Simulation summary

Calculations on the reaction O-H* + O-Nb(OEt)4* → (O)2Nb(OEt)3* + EtOH (later ligand exchange; following O-H* + Nb(OEt)5 → O-Nb(OEt)4* + EtOH; the grafted Nb is bonded to one O and one OH of the surface) on amorphous SiO2 with 4.1 OH per nm² (1.45 nm² cell) with r²SCAN+rVV10 (remark: one patch of a glass that a learned potential made) yield a slab HOMO energy vs. vacuum after reaction (any gas-phase product removed) of -6.82 eV, an energy of the slab's lowest unoccupied state relative to the vacuum level after reaction and removal of any gas-phase product of -2.31 eV and a net change over the step in the simulation cell's out-of-plane dipole (positive outwards, initial surface to final surface, any gas-phase product removed) of 0.38 e Å.